DFT results

bare TiSi2 (001) substrate (C54 phase), N atom (in C9H24N3Ti; bonded to 2 C and Ti, and to Ti of the surface) of reacted Ti(NEtMe)4 (split into C9H24N3Ti (on Si and Ti) and C3H8N (on Ti)), adsorbed at an areal density of 0.64/nm² by r2SCAN+rVV10 (remark: the thin slab distorts; the surface is metastable, as it has a lower form; other products may be lower) → minimum bond distance r_min(N–C) 1.47 Å, length of the longest nitrogen–carbon bond 1.48 Å, bonded N–Ti distance 2.10 Å, N–Ti(surf) bond length 2.14 Å, height z (z = 0 at the top heavy atom of the adsorbate-free surface) 2.2 Å
hydroxylated m-ZrO2(-111) at a bridging OH coverage of 4.5 nm⁻², N atom (in C6H17HfN2O; bonded to 2 C and Hf) of the adsorbed product of the step O-Hf(NEtMe)3* + H2O → O-Hf(NEtMe)2(OH)* + HNEtMe (earlier: Hf(NEtMe)4 binds at O-H and loses NEtMe as HNEtMe), adsorbed at an areal density of 0.75/nm² by r2SCAN+rVV10 (remark: the product may have lower forms) → minimum bond distance r_min(N–C) 1.45 Å, length of the longest nitrogen–carbon bond 1.46 Å, bonded N–Hf distance 2.06 Å, height z (z = 0 at the top heavy atom of the adsorbate-free surface) 3.1 Å
hydroxylated wurtzite ZnO(10-10), with 3.0 terminal OH, 3.0 bridging OH and 3.0 H2O per nm² of surface, N atom (in C8H25HfN4; bonded to 2 C and Hf; one of 3 alike) of reacted Hf(NMe2)4 (turned into C8H25HfN4 (with H from the slab, on O)), adsorbed at an areal density of 0.75/nm² by r2SCAN+rVV10 (remark: other products may be lower) → minimum bond distance r_min(N–C) 1.44 Å, length of the longest nitrogen–carbon bond 1.45 Å, bonded N–Hf distance 2.04 Å, height z (z = 0 at the top heavy atom of the adsorbate-free surface) 2.9 Å
clean Ru(0001) surface, N atom (bonded to 2 C and Zr, and to Ru of the surface; one of 3 alike) of intact adsorbed Zr(NEtMe)4, adsorbed at an areal density of 0.63/nm² by r2SCAN+rVV10 → minimum bond distance r_min(N–C) 1.46 Å, length of the longest nitrogen–carbon bond 1.47 Å, bonded N–Zr distance 2.20 Å, N–Ru(surf) bond length 2.22 Å, height z (z = 0 at the top heavy atom of the adsorbate-free surface) 2.3 Å
Si(100)(2×1) with 0.5 ML OH and 0.5 ML H paired on each dimer, with OH confined to one side of the row, N atom (in a molecule with no bond to the surface; bonded to 2 C; accepting an H bond from O) of intact adsorbed imidazole, adsorbed at an areal density of 0.85/nm² by r2SCAN+rVV10 (remark: the surface is metastable, as it has a lower form) → minimum bond distance r_min(N–C) 1.32 Å, length of the longest nitrogen–carbon bond 1.38 Å, accepted H-bond length (H···acceptor, O donor) 1.68 Å, height z (z = 0 at the top heavy atom of the adsorbate-free surface) 1.5 Å
bare TiO2 rutile (110) surface, N atom (in C6H14N; bonded to 2 C, and to Ti of the surface) of the adsorbed product of the step SiH3(NiPr2) → SiH3* + NiPr2*, adsorbed at an areal density of 0.87/nm² by r2SCAN+rVV10 (remark: the product may have lower forms) → minimum bond distance r_min(N–C) 1.48 Å, length of the longest nitrogen–carbon bond 1.49 Å, N–Ti(surf) bond length 1.88 Å, height z (z = 0 at the top heavy atom of the adsorbate-free surface) 1.1 Å